Computed values

| crystal | symmetry | functional | bulk modulus [GPa] |
|---|---|---|---|
| MgHgS<sub>2</sub> | P-4m2, tetragonal | WC | 57 |